{"compound": "Rb2Na2MgZn3As4", "space_group": "Fmm2", "system": "at 3 GPa", "method": "DSH", "calculated band gap [eV]": 1.38}
{"compound": "Ca3Ag", "space_group": "Pm-3m, No. 221", "method": "hybrid DFT (HSE06)", "calculated band gap [eV]": 0.00}
{"compound": "Rb2Sb2STe3", "space_group": "P1, No. 1", "method": "DFT (r2SCAN)", "mean electron effective mass [electron masses]": 0.71}
{"compound": "PtGaF6", "space_group": "C2/m", "method": "DFT (LDA)", "remark": "doubtful: it includes the strain energy of another functional's geometry", "formation energy [eV per atom]": -1.94}